Calculated properties

Calculations on CdZnO2 (space group P-4m2) with DFT-LDA (remark: doubtful) yield an a of 3.320 angstrom.